Calculated properties

## rock-salt lead selenide, arsenic on the selenium site, 1 in 16
r²SCAN results
remark: doubtful
substitution energy E_sub: 1.53 eV

## rhombohedral Zr₄CN₃ in R3̄m, niobium on the zirconium site (next to 3 C and 3 N), 1 in 16
PET-MAD-S 1.6 (machine-learned potential) results
substitution energy E_sub: 1.23 eV

## hexagonal BaAlGe in P6̄m2, zinc on the aluminum site, under +2.25% of biaxial strain in the (0001) plane (on the ordered crystal's own axes), 1 in 8
WC results
remark: doubtful: it includes the strain energy of another functional's geometry
substitution energy E_sub: -0.09 eV

## cubic perovskite strontium titanate, tin on the titanium site, 1 in 8
PBE results
substitution energy E_sub: 5.72 eV

## α-AgGaO2 in R-3m, S substituting for O, 1 in 14
LDA results
remark: doubtful: it includes the strain energy of another functional's geometry
substitution energy E_sub: 2.94 eV

## tetragonal LiFeP in P4/nmm, platinum on the iron site, 1 in 8
PET-OMat-S (machine-learned potential) results
substitution energy E_sub: 0.08 eV

## HfZrTi2Si8 in Cm, As substituting for Si (site 5 of 6), 1 in 16
PBE results
substitution energy E_sub: 0.66 eV

## rhombohedral GaInN₂ in R3̄m, silicon on the indium site, 1 in 7
LDA results
remark: doubtful: it includes the strain energy of another functional's geometry
substitution energy E_sub: -1.56 eV

## InAl2N3 in Cm, S substituting for N (site 2 of 6), 1 in 18
r2SCAN+D3(BJ) results
remark: doubtful: it includes the strain energy of another functional's geometry
substitution energy E_sub: 3.17 eV

## tetragonal RuCo₂NiSi₈ in P4/mmm, zinc on the cobalt site, 1 in 4
PBEsol results
substitution energy E_sub: 2.32 eV

## Zr₂InC MAX phase in P6₃/mmc, chlorine on the carbon site, 1 in 8
LAK results
remark: doubtful: it includes the strain energy of another functional's geometry
substitution energy E_sub: 1.64 eV

## monoclinic Ge₃Si₇ in Cm, aluminum on the silicon site (site 6 of 7), 1 in 21
PW91 results
remark: doubtful: it includes the strain energy of another functional's geometry
substitution energy E_sub: 0.52 eV